Computed values

Compound  Symmetry  System  Method  Remark  Substitution energy [eV]
CdO  R3m  F substituting for O (site 1 of 3), 1 in 12  HSE06  doubtful: it includes the strain energy of another functional's geometry  -1.14
HfPt4In  P2_1/m  point defect Co_{Pt} (next to 3 Hf, 1 In and 8 Pt), 1 in 16  HSE06  doubtful: it includes the strain energy of another functional's geometry  0.69
MgZrPtPd  F-43m  point defect Zn_{Mg}, 1 in 8  HSE06  -  0.29
Nb3Sb2Te5  I-43m  point defect Sn_{Sb}, 1 in 8  r2SCAN+rVV10  -  0.75
Pb3SnO6  R-3  point defect As_{Sn}, 1 in 4  HSE06  doubtful: it includes the strain energy of another functional's geometry  1.69
V3C2  Cmcm  point defect Fe_{V} (4-fold site), 1 in 18  PBEsol  -  1.26
Cs2RbAlCl6  Fm-3m  point defect Ba_{Rb}, 1 in 4  HSE06  -  1.16
PdHgRh2O6  Cmmm  point defect S_{O} (2-fold site), 1 in 18  HSE06  -  1.14
CaScAuSe3  P21/m  K substituting for Ca, 1 in 4  HSE06  -  1.98
NaMoO2  P-1  point defect Ta_{Mo} (site 2 of 2), 1 in 8  HSE06  -  -0.94
RaSrHfSnO6  F-43m  Y substituting for Ra, 1 in 4  r2SCAN  -  2.35
Ti2TaSi6  C222  Hf substituting for Ta, 1 in 4  HSE06  -  0.55
YCo2Ge2  Cmme  point defect Al_{Co} (5-fold site), 1 in 12  r2SCAN+rVV10  -  0.41
Zr3Zn3N  Fd-3m  point defect Si_{Zn} (12-fold site), 1 in 12  vdW-DF  doubtful: it includes the strain energy of another functional's geometry  -0.21
V2MoB6  P6/mmm  point defect W_{V}, 1 in 6  PBEsol  -  1.88
NiCu6Al  P4/mmm  point defect Ag_{Cu} (next to 2 Al, 8 Cu and 2 Ni), 1 in 24  HSE06  doubtful: it includes the strain energy of another functional's geometry  0.50